TiTa4Nb (P-3m1, No. 164) was studied in r²SCAN, where its real part ε1 of the complex permittivity for 633 nm light equals -5.3 and its Im(ε) at 633 nm equals 8.0.
Y2Cu2In (P4/mbm, No. 127) was studied in r²SCAN, where its real part ε1 of the complex permittivity for 633 nm light equals -3.4 and its Im(ε) at 633 nm equals 15.
Within r²SCAN, Cu6Au2Ga (C2/m) is found to have a real part ε1 of the complex permittivity for 633 nm light of -14 and an Im(ε) at 633 nm of 13.
MgNiSi (Pnma, No. 62) was studied in r²SCAN, where its real part ε1 of the complex permittivity for 633 nm light equals -6.1 and its Im(ε) at 633 nm equals 14.
Within r2SCAN+rVV10, AgSn4Se8 (R-3m, No. 166) is found to have a real part ε1 of the complex permittivity for 633 nm light of 9.7 and an Im(ε) at 633 nm of 4.2.
MoCoZn2 (P4mm) was studied in r²SCAN, where its real part ε1 of the complex permittivity for 633 nm light equals 7.5 and its Im(ε) at 633 nm equals 32.
PtBe12 (I4/mmm) was studied in r²SCAN, where its real part ε1 of the complex permittivity for 633 nm light equals 4.9 and its Im(ε) at 633 nm equals 16.
Within r²SCAN, Ti2Nb6Mo (P-1, No. 2) is found to have a real part ε1 of the complex permittivity for 633 nm light of -4.8 and an Im(ε) at 633 nm of 18.
Mo2Ga5 (P4/mbm) was studied in r²SCAN, where its real part ε1 of the complex permittivity for 633 nm light equals 0.02 and its Im(ε) at 633 nm equals 21.
Within r2SCAN+rVV10, LaY2ScAs4 (P2/m, No. 10) is found to have a real part ε1 of the complex permittivity for 633 nm light of 9.0 and an Im(ε) at 633 nm of 10.
Within r2SCAN+rVV10, Ac3As2Se (Immm, No. 71) is found to have a real part ε1 of the complex permittivity for 633 nm light of 7.6 and an Im(ε) at 633 nm of 1.9.
Pd8AgSn2 (Immm) was studied in r²SCAN, where its real part ε1 of the complex permittivity for 633 nm light equals -8.5 and its Im(ε) at 633 nm equals 18.
Sm2Ni2In (Cmmm, No. 65) was studied in r²SCAN, where its real part ε1 of the complex permittivity for 633 nm light equals -4.4 and its Im(ε) at 633 nm equals 18.
YScCu2Ge2 (P-3m1, No. 164) was studied in r²SCAN, where its real part ε1 of the complex permittivity for 633 nm light equals -1.5 and its Im(ε) at 633 nm equals 17.
Ba2Pt4CuZn3 (P-4m2, No. 115) was studied in r²SCAN, where its real part ε1 of the complex permittivity for 633 nm light equals -1.6 and its Im(ε) at 633 nm equals 16.
PdCu4Au (P21/m, No. 11) was studied in r²SCAN, where its real part ε1 of the complex permittivity for 633 nm light equals -11 and its Im(ε) at 633 nm equals 13.